the Bethe-Salpeter equation for an X-ray absorption spectrum (on r2SCAN's bands) gives Be₂Si₂AsP₃ (#5) a X-ray absorption cross section at the first maximum of the beryllium K edge from the Bethe–Salpeter equation of 4.70 Mb.
the Bethe-Salpeter equation for an X-ray absorption spectrum (on r2SCAN's bands) predicts that Be₂Ge₂AsP₃ (#5) has a X-ray absorption cross section at the first maximum of the beryllium K edge from the Bethe–Salpeter equation of 4.60 Mb.
the Bethe-Salpeter equation for an X-ray absorption spectrum (on r2SCAN's bands) gives RbBe₂(BO₃)F₂ (#155) a X-ray absorption cross section at the first maximum of the beryllium K edge from the Bethe–Salpeter equation of 11.7 Mb.